First-principles data

Q: What does MACE-MPA-0 (machine-learned potential) give for tetragonal B1 Ni2 Rh4 Ti2 in I4/mmm?
A: The Hill-averaged shear modulus G_H is 90.56 GPa, the polycrystalline Young's modulus (Hill) is 240.1 GPa, the C11 is 387.4 GPa, the C12 is 151.9 GPa, the C13 is 163.8 GPa and the C33 is 334.5 GPa.

Q: What does PET-OMat-S (machine-learned potential) give for tetragonal K1 Lu1 Te4 in P4/nbm?
A: The Hill-averaged shear modulus G_H is 15.11 GPa, the polycrystalline Young's modulus (Hill) is 38.07 GPa, the C11 is 58.79 GPa, the C12 is 36.48 GPa, the C13 is 9.41 GPa and the C33 is 32.56 GPa.

Task: estimate the DFT (r2SCAN) result for monoclinic Ge1 O2 S2 Sr2 in C2/m (fixed Sr2SnO2S2 cell).
Answer: Hill-averaged shear modulus G_H 24.02 GPa, polycrystalline Young's modulus (Hill) 61.72 GPa, Poisson's ratio (Voigt–Reuss–Hill average) 0.284, v_L (polycrystal) 4.424 km/s and transverse wave speed c_T in a polycrystalline solid 2.428 km/s

Task: estimate the PET-OMat-S (machine-learned potential) result for orthorhombic Al1 Ga2 Gd3 Pd3 in Amm2.
Answer: Hill-averaged shear modulus G_H 25.76 GPa, polycrystalline Young's modulus (Hill) 70.29 GPa, Poisson's ratio (Voigt–Reuss–Hill average) 0.364, v_L (polycrystal) 3.748 km/s, transverse wave speed c_T in a polycrystalline solid 1.732 km/s and Debye temperature derived from elastic moduli 212.0 K

Q: What does DFT (PBEsol) give for Ta4Mo2C3 in P3m1?
A: The Hill-averaged shear modulus G_H is 149.9 GPa, the polycrystalline Young's modulus (Hill) is 380.5 GPa, the C11 is 503.5 GPa, the C12 is 154.6 GPa, the C13 is 163.0 GPa and the C33 is 505.8 GPa.

Q: What does r2SCAN+rVV10 give for trigonal antimonous chloride in P-31m?
A: The Hill-averaged shear modulus G_H is 5.38 GPa, the polycrystalline Young's modulus (Hill) is 14.03 GPa, the C11 is 27.37 GPa, the C12 is 14.46 GPa and the C13 is 3.39 GPa.

Q: What does SevenNet-0 (machine-learned potential) give for tetragonal Mo8 Ru1 in I4/mmm?
A: The Hill-averaged shear modulus G_H is 26.78 GPa, the polycrystalline Young's modulus (Hill) is 77.64 GPa, the C11 is 306.4 GPa, the C12 is 230.7 GPa, the C13 is 231.5 GPa and the C33 is 311.9 GPa.

Q: What does PET-OMat-S (machine-learned potential) give for hR24-tungsten triboride?
A: The Hill-averaged shear modulus G_H is 226.9 GPa, the polycrystalline Young's modulus (Hill) is 543.0 GPa, the C11 is 626.8 GPa, the C12 is 116.8 GPa, the C13 is 185.4 GPa and the C33 is 465.2 GPa.

Task: estimate the DFT (PBEsol) result for rhombohedral Mg1 Pb4 S2 Se3 in R-3m.
Answer: Hill-averaged shear modulus G_H 29.88 GPa, polycrystalline Young's modulus (Hill) 76.57 GPa, C11 92.95 GPa, C12 36.01 GPa and C13 44.97 GPa

Q: What does MACE-MPA-0+D3(BJ) (machine-learned potential) give for monoclinic S2 Se1 Y2 in C2/m?
A: The Hill-averaged shear modulus G_H is 26.12 GPa, the polycrystalline Young's modulus (Hill) is 65.74 GPa, the maximum zone-centre vibrational frequency of the computational cell is 289.2 cm^-1, the configurational energy (Immm ordering taken as zero) is 11.54 meV/atom, the Poisson's ratio (Voigt–Reuss–Hill average) is 0.258 and the v_L (polycrystal) is 4.429 km/s.

Q: What does PET-OMat-S (machine-learned potential) give for Ba6MgAu in I4/mmm?
A: The Hill-averaged shear modulus G_H is 7.40 GPa, the polycrystalline Young's modulus (Hill) is 18.26 GPa, the C11 is 20.38 GPa, the C12 is 10.12 GPa, the C13 is 6.16 GPa and the C33 is 18.20 GPa.

Task: estimate the PET-OMat-S (machine-learned potential) result for cubic Al1 Ni1 Ti6 in Pm-3.
Answer: Hill-averaged shear modulus G_H 45.13 GPa, polycrystalline Young's modulus (Hill) 119.5 GPa, C11 200.0 GPa, C12 69.56 GPa, C44 35.14 GPa and Poisson's ratio (Voigt–Reuss–Hill average) 0.324

Task: estimate the MACE-MPA-0 (machine-learned potential) result for tetragonal Ni2 Ta3 in I4/mmm.
Answer: Hill-averaged shear modulus G_H 76.12 GPa, polycrystalline Young's modulus (Hill) 200.6 GPa, C11 256.6 GPa, C12 165.3 GPa, C13 134.6 GPa and C33 267.5 GPa

Task: estimate the SevenNet-l3i5 (machine-learned potential) result for monoclinic Cd2 In3 V1 Zn1 in C2/m.
Answer: Hill-averaged shear modulus G_H 10.81 GPa, polycrystalline Young's modulus (Hill) 29.97 GPa, Poisson's ratio (Voigt–Reuss–Hill average) 0.386, v_L (polycrystal) 2.834 km/s, transverse wave speed c_T in a polycrystalline solid 1.222 km/s and Debye temperature derived from elastic moduli 145.7 K

Q: What does MACE-MPA-0 (machine-learned potential) give for rhombohedral Mg5 S1 Se1 Te3 in R3m?
A: The Hill-averaged shear modulus G_H is 14.54 GPa, the polycrystalline Young's modulus (Hill) is 39.26 GPa, the C11 is 67.96 GPa, the C12 is 33.75 GPa, the C13 is 28.74 GPa and the C33 is 73.30 GPa.

Task: estimate the DFT (r2SCAN) result for orthorhombic Mg1 Mn2 S1 Se2 in Imm2 (remark: not the ground state).
Answer: Hill-averaged shear modulus G_H 16.53 GPa, polycrystalline Young's modulus (Hill) 45.17 GPa, maximum local spin moment 4.519 Bohr magnetons, Poisson's ratio (Voigt–Reuss–Hill average) 0.366, v_L (polycrystal) 4.645 km/s and transverse wave speed c_T in a polycrystalline solid 2.134 km/s

Task: estimate the PET-MAD-S 1.6 (machine-learned potential) result for tetragonal Ga1 Si1 V4 in P4/mmm.
Answer: Hill-averaged shear modulus G_H 72.51 GPa, polycrystalline Young's modulus (Hill) 190.0 GPa, C11 215.5 GPa, C12 159.6 GPa, C13 121.3 GPa and C33 265.0 GPa

Task: estimate the PET-OMat-S (machine-learned potential) result for CrFe5Ga2 in I4/mmm.
Answer: Hill-averaged shear modulus G_H 74.78 GPa, polycrystalline Young's modulus (Hill) 192.2 GPa, C11 287.0 GPa, C12 22.66 GPa, C13 130.1 GPa and C33 203.6 GPa

Q: What does MACE-MPA-0 (machine-learned potential) give for tetragonal Cu2 In5 P4 S4 Tl1 in I-42m?
A: The Hill-averaged shear modulus G_H is 22.81 GPa, the polycrystalline Young's modulus (Hill) is 60.97 GPa, the C11 is 84.22 GPa, the C12 is 54.57 GPa, the C13 is 52.63 GPa and the C33 is 73.73 GPa.

Task: estimate the DFT (PBEsol) result for cubic zinc fluorotitanate in Fm-3m.
Answer: Hill-averaged shear modulus G_H 35.17 GPa, polycrystalline Young's modulus (Hill) 93.91 GPa, C11 202.1 GPa, C12 41.15 GPa and C44 18.67 GPa

Q: What does SevenNet-l3i5+D3(BJ) (machine-learned potential) give for tetragonal Ac2 Hf1 N2 S2 in I4/mmm?
A: The Hill-averaged shear modulus G_H is 66.84 GPa, the polycrystalline Young's modulus (Hill) is 172.6 GPa, the C11 is 277.3 GPa, the C12 is 105.8 GPa, the C13 is 58.58 GPa and the C33 is 247.9 GPa.

Q: What does PET-OMAD-S (machine-learned potential) give for orthorhombic CaVO3 in Pnma?
A: The Hill-averaged shear modulus G_H is 99.24 GPa, the polycrystalline Young's modulus (Hill) is 254.4 GPa, the Poisson's ratio (Voigt–Reuss–Hill average) is 0.282, the v_L (polycrystal) is 8.594 km/s, the transverse wave speed c_T in a polycrystalline solid is 4.736 km/s and the Debye temperature derived from elastic moduli is 719.1 K.
In experiments on CaVO3 (Pnma), the Debye temperature is 368 K.

Task: estimate the DFT (r2SCAN) result for cubic Mo15 Ti1 in Pm-3m.
Answer: Hill-averaged shear modulus G_H 124.2 GPa, polycrystalline Young's modulus (Hill) 322.1 GPa, C11 489.6 GPa, C12 151.8 GPa, C44 100.9 GPa and Poisson's ratio (Voigt–Reuss–Hill average) 0.297

Q: What does PET-OMat-S (machine-learned potential) give for Rb2FeSe2 in Ibam?
A: The Hill-averaged shear modulus G_H is 9.02 GPa, the polycrystalline Young's modulus (Hill) is 23.22 GPa, the Poisson's ratio (Voigt–Reuss–Hill average) is 0.286, the v_L (polycrystal) is 2.791 km/s, the transverse wave speed c_T in a polycrystalline solid is 1.527 km/s and the Debye temperature derived from elastic moduli is 158.0 K.